Calculated properties

When the reaction B-N + H2 → B-H + H-N of one molecule with one B-N bond in amorphous SiBCN with 8% H (modelled as Si28B24N54C8H10) (at one 1.46 Å bond picked as typical, with the attacked B bonded to 2 N and 1 C, and the leaving N to 2 B and 1 Si at angles of 113° and 137° to the bond) is calculated with r²SCAN+rVV10 (remark: the glass is a bond-switching model; this glass's gap and easiest reactions may be those of defects), the zero-point correction to the energy of the molecule beside the bond before it reacts (relative to the free gas and the empty glass) is 0.05 eV and the zero-point correction to the reaction energy (from the free gas and the empty glass) is 0.30 eV.
When an In atom (neighbours O at 2.07, 2.10, 2.14, 2.22 and 2.29 Å; nearest metal Ga at 3.03 Å) in amorphous In-Ga mixed oxide with a molar In-to-Ga ratio of 3:1 (quenched structure 2, no defects) is calculated with r²SCAN ΔSCF (remark: not checked against measurements; a learned potential made the glass), the core-level In 3d binding-energy shift (relative to its element's mean in the defect-free film) is -0.13 eV.
We ran r²SCAN on grain-boundary Ti in fcc Cu (Σ19 symmetric tilt, (331) plane, [11̄0] axis) (replacing copper 1.8 Å from the grain-boundary plane, one solute atom for every 1.11 nm²) (remark: this method missed its lab check) and found that its segregation energy from a substitutional site in bulk Cu (negative if bound) is -0.02 eV.
We ran r²SCAN with semicore states on an O atom (bonded to 1 Ga and 3 Zn at 1.89 to 2.13 Å) in amorphous Ga-Zn mixed oxide with a molar Ga-to-Zn ratio of 1:1 (quenched structure 1, no defects) (remark: such values missed their lab check; a learned potential made the glass) and found that its quadrupole coupling C_Q of ¹⁷O is -2.43 MHz.
When the elementary step *Ti(NH)F₂ → *Ti(HF)NF on the N/Ti-terminated (100) surface of TiN is calculated with harmonic transition-state theory on r²SCAN+rVV10//rev-vdW-DF2 (remark: the same calculation in rev-vdW-DF2 missed its lab check on barriers), the log10 of the forward rate constant in s⁻¹ (200 °C) is -18.3, the log10 of the forward rate constant in s⁻¹ (300 °C) is -12.8, the log10 of the forward rate constant in s⁻¹ (400 °C) is -8.9 and the log10 of the backward rate constant in s⁻¹ (300 °C) is 10.2.
We ran rev-vdW-DF2//r²SCAN+rVV10 on the reaction [C2H5O]* + Ru(tmm)(CO)3 → [C2H5O]Ru(tmm)(CO)2* + CO (Ru(tmm)(CO)3 = tricarbonyl(trimethylenemethane)ruthenium) at a full inhibitor layer of ethanol (bound by EtOH → C2H5O* + ½ H2; 5.7 per nm²), less one molecule per cell, on clean (0001) surface of ruthenium (surface cell area 1.57 nm²) (remark: not checked against measurements) and found that its reaction energy (from the separated reactants to the adsorbed products) is -0.66 eV and its reaction energy (from the separated reactants to the separated products) is -0.28 eV.
When the gas-phase dissociation C2H3Cl → CHClCH + H (parent molecule: chloroethylene) is calculated with PBE0-D3(BJ)//ωB97X-D3(BJ) (remark: not checked against measurements), the bond dissociation energy at 0 K is 4.63 eV.
We ran PBEsol on r²SCAN+rVV10 geometries on a free-standing (101) film of 6 cation layers cut from tetragonal (P42/nmc) HfO2 (indexed on a 3.6 × 3.6 × 5.2 Å cell, bare, doped with 1 La for Hf and 1 interstitial H per 45 Å² cell, dopants in the second cation layer) (remark: the same calculation in r2SCAN+rVV10 missed its lab check; the doped film is only metastable; the doped film is only metastable with the dopants in the middle) and found that its segregation energy from the film's middle (negative if favorable) is -0.831 eV per La.
We ran r²SCAN+rVV10 on polar orthorhombic (Pca21) Hf0.5Zr0.5O2 with Mg on 3.12% of the cation sites and compensating vacancies on 1.56% of the O sites ((111) film at +2% biaxial strain, one quasi-random Zr16Hf15MgO63 cell) (remark: not checked against measurements) and found that its mean static permittivity (at fixed strain) is 25.6, its static permittivity normal to the film (at fixed strain) is 24.4, its mean optical permittivity is 4.82, its static permittivity along the long axis a (at fixed strain) is 21.0, its static permittivity along b (at fixed strain) is 27.5 and its static permittivity along the polar axis c (at fixed strain) is 28.2.
When the Tc + Cd system (two neutral atoms in free space) (lowest unrestricted SCF solution located) is calculated with scalar-relativistic r²SCAN, the expectation value of S² (0.35 Å apart) is 8.76, the expectation value of S² (0.4 Å apart) is 3.78, the expectation value of S² (0.45 Å apart) is 3.86, the expectation value of S² (0.5 Å apart) is 8.82, the expectation value of S² (0.6 Å apart) is 0.78 and the expectation value of S² (0.7 Å apart) is 0.77.
We ran r²SCAN on r²SCAN+rVV10 geometries on a surface O atom (bonded to H and 2 Hf, and to Si of the adsorbate; 0.2 Å below the adsorbate-free surface's top heavy atom) beside intact adsorbed trisilylamine on hydroxylated monoclinic HfO₂ (1̄11) facet with 2.3 terminal OH and 2.3 μ-OH groups per nm² (0.76 nm⁻² coverage) and found that its Bader charge of O (ground state) is -1.42 e and its Bader charge of O (with the core hole, counting its charge) is -0.88 e.
We ran PBE0-D3(BJ)/SMD//B3LYP-D4 on the aqueous cleavage of the Si-O bond of Si(OSiH3)F2-OSiH3 (a cluster model of SiO2) by water (helped by acetic acid) (3 additional explicit H₂O, etchant at 1 mol L⁻¹, associative reaction path) (remark: this method missed its lab check) and found that its Gibbs energy of the third intermediate relative to the separated reactants (adduct, 25 °C) is 42.1 kJ/mol, its Gibbs energy of the fourth transition state relative to the separated reactants (Si-O breaks, 25 °C) is 44.7 kJ/mol and its Gibbs energy of the product complex relative to the separated reactants (25 °C) is 26.6 kJ/mol.
We ran DD-PBE0 on r²SCAN+rVV10 geometries on a TiO₂/GeO₂ superlattice (anatase structure, (001) orientation) (P4̄m2 symmetry, alternating blocks of 3 and 1 cation planes, mechanically free) (remark: not checked against measurements) and found that its theoretical band gap is 3.55 eV.
When gaseous GaBr is calculated with PBE0-D3(BJ), the dipole moment is 2.59 D, the HOMO energy is -7.37 eV, the theoretical HOMO-LUMO gap is 5.61 eV, the zero-point energy is 1.6 kJ/mol, the standard entropy at 298 K is 252 J/(mol K) and the harmonic wavenumber of the strongest infrared band is 260 cm-1.
We ran PBEsol (partly with r²SCAN force constants) + T-matrix and Boltzmann transport on Ca on C's site in C (Fd-3m) (charge -2, no free-carrier scattering, 1e20 defects/cm³) (remark: the same calculation in r2SCAN missed its lab check on dopants that give free carriers; from a small supercell, whose images affect the defect strongly) and found that its lattice thermal conductivity at 300 K (free paths limited by boundaries to 20 nm) is 61.4 W/(m K), its lattice thermal conductivity at 300 K (free paths limited by boundaries to 100 nm) is 160 W/(m K) and its lattice thermal conductivity at 300 K (free paths limited by boundaries to 1000 nm) is 298 W/(m K).
We ran PBEsol ΔSCF on r²SCAN geometries on a Ga_Zr-Va_O pair in monoclinic ZrO₂ (No. 14) (charge +1, on the O site with 3 Zr at 2.05 to 2.16 Å, atom: O with 1 Ga at 1.99 Å and 3 Zr at 2.14 to 2.49 Å, 2.0 Å from the defect) (remark: such values missed their lab check) and found that its core-level O 1s binding-energy shift (relative to the same site in the perfect crystal) is 0.33 eV and its core-level O 1s binding-energy shift (relative to the mean over O's sites in the perfect crystal) is 0.55 eV.
When a Ga atom (with a share of the trapped electrons; neighbours O at 1.89, 1.97 and 2.01 Å; nearest metal Zn at 2.45 Å; 1.55 Å from the defect) at an O vacancy (charge 0; the missing O was bonded to 1 Ga and 3 Zn; nearest metals Zn at 1.5 Å, Ga at 1.6 Å, Zn at 2.2 Å, Zn at 2.6 Å and Zn at 2.8 Å) in non-crystalline In–Ga–Zn oxide with [In]:[Ga]:[Zn] = 1:1:4 is calculated with LAK on r²SCAN geometries (remark: such values missed their lab check; a learned potential made the glass; includes a lasting rearrangement of the glass), the quadrupole coupling C_Q of ⁷¹Ga is -34.8 MHz and the field-gradient asymmetry η is 0.48.
We ran r²SCAN+rVV10 on an S atom (bonded to C, and to Si of the surface) of intact adsorbed COS on bare Si(100) p(2×2) surface with tilted dimers (0.85 nm⁻² coverage) (remark: partly dissociated, with a bond stretched by over 18%) and found that its bond length S-C is 1.86 Å, its bond length S-Si (to the surface) is 2.18 Å and its height above the adsorbate-free surface's top heavy atom is 1.8 Å.
We ran PBE0-D3(BJ)/SMD//B3LYP-D4 on the aqueous cleavage of the Si-O bond of Si(OH)3-OTi(OH)3 (a cluster model of a silicate of Ti) by water (3 further explicit waters, in pure water, associative path) (remark: this method missed its lab check; includes the metal's uptake of water; the metal may hold too few waters; forms with a further bridge, which can be much lower, were left out) and found that its Gibbs energy of the reactant complex relative to the separated reactants (25 °C) is -4.5 kJ/mol, its Gibbs energy of the intermediate relative to the separated reactants (adduct, 25 °C) is 59.2 kJ/mol and its Gibbs energy of the product complex relative to the separated reactants (25 °C) is 15.9 kJ/mol.
When a C atom (in C3H9Si; bonded to 3 H and Si; one of 3 alike) of the adsorbed product of the step O-H* + SiMe3(NMe2) → O-SiMe3* + HNMe2 on Ge(100)-(2×1), with one OH and one H on each dimer, and every OH on the same side of the row (coverage 0.78 per nm²) is calculated with r²SCAN ΔSCF on r²SCAN+rVV10 geometries (remark: not checked against measurements; the product may have lower forms), the core-level C 1s binding-energy shift (relative to C bonded to 3 H and Si in gaseous SiMe3(NMe2)) is -1.18 eV, the initial-state part of the C 1s shift (relative to C bonded to 3 H and Si in gaseous SiMe3(NMe2)) is 0.14 eV and the final-state (screening) part of the C 1s shift (relative to C bonded to 3 H and Si in gaseous SiMe3(NMe2)) is -1.32 eV.
When a freestanding 0.57-nm-diameter nanowire oriented along the [111] direction of IrAl (No. 221) (wire stoichiometry Al₅Ir₅, 10 atoms in the 1D unit cell) is calculated with PBEsol on rescaled r²SCAN geometries, the density of states at the Fermi level (broadened, with the Fermi level inside its gap) is 0.505 states/(eV atom).
When the gas-phase reaction SiH₂Cl⁻ → SiH₂⁻ + Cl is calculated with ωB97M-V//ωB97X-D3(BJ) (remark: not checked against measurements), the dissociation energy at 0 K is 4.55 eV.
When substitutional B at the Ta site 1.2 Å below the Si-terminated TaSi₂(101̄2) surface (off-site relaxation of B) is calculated with rev-vdW-DF2 (remark: this method missed its lab check on pure metals; metastable, as the impurity lies over 1 eV lower away from the site), the substitution energy (B taken from gaseous BH3 minus 3/2 H2, Ta returned to solid Ta) is 2.28 eV.
When an O atom (in C3H9AlNO; bonded to C and Al; accepting 2 H bonds from N) of the adsorbed product of the step N-AlMe(OiPr)* + NH3 → N-Al(NH2)(OiPr)* + CH4 (earlier: AlMe2(OiPr) monomer binds at N-H and loses Me as CH4) on β-Si₃N₄(0001) surface with 6.0 NH₂ and 6.0 NH groups per nm² (0.67 nm⁻² coverage) is calculated with r²SCAN ΔSCF on r²SCAN+rVV10 geometries (remark: its lab check passed, but had no case like this; the product may have lower forms), the core-level O 1s binding energy (from the vacuum level of the adsorbate-free surface, calibrated to one measured line) is 534.85 eV.
When interstitial C at the Σ3 (112)[1-10] symmetric tilt grain boundary in L12 Al3Sc (A = 1.64 nm² per solute) is calculated with RPBE (remark: not checked against measurements; the cut leaves faces that lie above the crystal's plain ones), the Rice-Wang change in the work of separation per solute atom (negative if embrittling) (solute at its most stable site on either fracture surface) is -0.26 eV.
We ran HSE06 on r²SCAN geometries on an O atom (bonded to 1 Ga and 2 Zn; to 1 Ga and 3 Zn without the defect; 2.89 Å from the defect) at interstitial H (charge -1; as a hydroxyl; nearest metals Zn at 2.3 Å, Zn at 2.4 Å, Ga at 2.4 Å, Zn at 2.7 Å and Zn at 2.9 Å) in non-crystalline In–Ga–Zn oxide with [In]:[Ga]:[Zn] = 1:3:6 (remark: such values missed their lab check; a learned potential made the glass; metals trap two of the electrons, and in HSE06 such forms are almost never as stable as charge +1; the sign means little, as η is near 1) and found that its quadrupole coupling C_Q of ¹⁷O is -3.39 MHz.
We ran transition-state theory on optB88-vdW//r²SCAN+rVV10 on the reaction SiH4 → SiH3* + H* (opening one of the surface's Si-O bonds) on dehydrated amorphous SiO₂ with 1.4 free OH groups per nm² and strained, exposed Si atoms (surface cell area 1.45 nm², p = 10 Pa) (remark: r2SCAN+rVV10 missed its lab check on sticking probabilities; one patch of a glass that a learned potential made; the slab has a lower form) and found that its Arrhenius activation energy of the reaction from the adsorbed state (250 °C) is 0.45 eV, its log10 of the rate constant of the reaction from the adsorbed state in s⁻¹ (250 °C) is 6.6, its log10 of the reverse rate constant in s⁻¹ (250 °C) is -1.7 and its log10 of the forward rate per site in s⁻¹, ignoring the reverse reaction (250 °C) is 0.3.
We ran HISS on the nitrogen-on-oxygen substitutional defect in amorphous indium-gallium-zinc oxide (In:Ga:Zn molar ratio of 2:1:3) (O site with Ga–O = 1.87 Å and Zn–O = 1.97, 2.02, 2.20 Å before defect formation) (remark: a learned potential made the glass; not checked against measurements, and a related check on crystals missed; one site in one model) and found that its reaction energy of filling the O vacancy (negative if favourable) (from ½N2, charge 0 when empty and -1 when filled, Fermi level at the conduction band minimum) is -0.39 eV and its reaction energy of filling the O vacancy (negative if favourable) (from ½N2, charge +2 when empty and -1 when filled, Fermi level at the conduction band minimum) is 0.03 eV.
We ran r²SCAN+rVV10//rev-vdW-DF2 on the reaction Al(CH3CH(CH2)CH3)3Cl* + TiCl3* → Al(CH3CH(CH2)CH3)2Cl* + Ti(CH3CH(CH2)CH3)Cl3* on Al-terminated γ-TiAl(110) (remark: the same calculation in rev-vdW-DF2 missed its lab check; the energy of spin polarization is rev-vdW-DF2's; the slab's lower magnetic state isn't used) and found that its activation barrier from the separately adsorbed reactants is 0.58 eV.
When an O atom (bonded to 3 In; 3.08 Å from the defect) (the lower in shift of 2 such) at an O vacancy holding one H (charge -1; as H on metal; the missing O was bonded to 3 In; nearest metals In at 2.1 Å, In at 2.4 Å, In at 2.5 Å, In at 3.2 Å and In at 3.6 Å) in a-In₂O₃ is calculated with r²SCAN (remark: not checked against measurements; a learned potential made the glass; it may ionize in a larger cell; metals trap two of the electrons, and in HSE06 such forms are almost never as stable as charge +1; includes a lasting rearrangement of the glass; without the cell's charged background, about 0.2 eV higher per unit of positive charge; with the core hole its sign may differ), the initial-state O 1s binding-energy shift (relative to its element's mean in the defect-free film) is -0.34 eV and the initial-state O 1s binding-energy shift (relative to the same atom without the defect) is -0.23 eV.
We ran LAK with a full core hole on r²SCAN geometries on an O atom (neighbours Zn at 1.94 Å (which has 3 O), In at 2.09 Å (6 O), In at 2.16 Å (6 O); 3.1 Å from the defect) at an O vacancy (charge 0; the missing O was bonded to 1 In, 1 Ga and 1 Zn; nearest metals Zn at 1.5 Å, Ga at 1.7 Å, In at 2.7 Å, Zn at 3.2 Å and Zn at 3.4 Å) in non-crystalline In–Ga–Zn oxide with [In]:[Ga]:[Zn] = 5:1:6 (broadened by 1 eV, energy scale aligned to the experimental peak of ZnO) (remark: not checked against measurements; a learned potential made the glass; it may ionize in a larger cell) and found that its peak cross-section of the O K-edge absorption (1st of 5 peaks) is 0.70 Mb, its peak cross-section of the O K-edge absorption (2nd of 5 peaks) is 0.66 Mb, its peak cross-section of the O K-edge absorption (3rd of 5 peaks) is 0.84 Mb, its peak cross-section of the O K-edge absorption (4th of 5 peaks) is 0.83 Mb and its peak cross-section of the O K-edge absorption (5th of 5 peaks) is 0.35 Mb.
We ran ωB97M-V//ωB97X-D3(BJ) on the gas-phase oxidative addition Co(CH2CHCH2)(CO)2 + HCl → CoH(CH2CHCH2)Cl(CO)2 (remark: this method missed its lab check on transition metals' reaction enthalpies; a species has a lower, rearranged form; the path may end in a higher isomer of the product) and found that its reaction enthalpy at 298 K is -45.9 kJ/mol, its Gibbs energy of reaction at 100 °C and 1 bar is 11.6 kJ/mol, its Gibbs energy of reaction at 200 °C and 1 bar is 27.1 kJ/mol, its Gibbs energy of reaction at 300 °C and 1 bar is 42.4 kJ/mol and its Gibbs energy of reaction at 400 °C and 1 bar is 57.7 kJ/mol.